[r2SCAN+rVV10] a free-standing (110) film of 6 cation layers cut from tetragonal (P42/nmc) ZrO2, indexed on a 3.6 × 3.6 × 5.2 Å cell, with 1 × (3 O replaced by 2 N) on each face per 26 Å² cell (remark: not checked against measurements; it may have no barrier to the lower form; only metastable): ΔE above the lowest-energy configuration found for the same film = 74 meV per cation, unsigned vacuum potential jump ΔV_vac between opposite faces = 0.01 eV